{"compound": "LiSr3Y3Sn5O18", "space_group": "P21/m", "system": "(10-1) surface", "method": "DFT-r2SCAN", "surface energy [J/m2]": 0.83}
{"compound": "BaCa2O3", "space_group": "P-3m1", "system": "(10-13) surface", "method": "DFT-r2SCAN", "surface energy [J/m2]": 0.65}